Computed values

* BrCrO, two-dimensional crystal: DFT-PBEsol hole conductivity effective mass (directional harmonic mean) 0.564 mₑ, maximum site-projected spin moment 2.377 Bohr magnetons
* BiGa2LuO6 (space group #164): DFT-PBEsol heat of formation -2.21 eV/atom
* AlGa2InO6 (space group #8): DFT (LDA) hole conductivity effective mass (directional harmonic mean) 2.956 mₑ
* MgS2SeZn2 (space group #156), +3% isotropic strain within the (0001) plane: DFT-PBE lowest optical phonon frequency at Γ (imaginary shown as negative) 52.04 cm-1, mean electronic dielectric constant ε_∞ 5.732, directionally averaged long-wavelength refractive index 2.394
* N2O3Zr3 (space group #36), (100) biaxial strain, ε_∥ = +2%, ε_⊥ = 0: DFT-PBEsol E_strain 13.02 meV/atom, mean in-plane stress σ_∥ (positive = tensile) 7.309 GPa
* ordered W0.5Mo0.5Se2, two-dimensional crystal, +3% in-plane biaxial strain: PBE0@PBE ionization energy 5.87 eV
* ordered In0.5Al0.5N (space group #115): GW (G₀W₀@PBE) calculated bandgap 2.07 eV; vs lab value: In0.5Al0.5N (alloy, wurtzite, P63mc): optical gap 2.56 eV (film, sputtered on sapphire, degenerate n-type 10^20-10^21 cm-3, Burstein-Moss shifted)
* 10H-ZnS (space group P63mc), -1.5% uniaxial strain along [11-20], other dimensions held: DFT (LDA) hole conductivity effective mass (directional harmonic mean) 0.398 mₑ; vs lab value: unstrained ZnS (phase not stated): hole mass 0.58 m_e
* B4Ir5 (space group #194): LDA (VWN) calculated bandgap 0.00 eV
* ilmenite-type MgGeO3 (space group R-3), +1.5% uniaxial strain along [11-20], other dimensions held: PET-MAD-S 1.6 (machine-learned potential) E_strain 2.492 meV/atom, uniaxial stress (tension positive) 5.423 GPa
* rhombohedral NaNbO3 (space group #161), +0.8% isotropic strain within the (0001) plane: WC E_strain 1.140 meV/atom, mean in-plane stress σ_∥ (positive = tensile) 1.873 GPa
* O6PbSrZr2 (space group #25), under 2.5 GPa: SCAN (remark: doubtful) hole conductivity effective mass (directional harmonic mean) 1.855 mₑ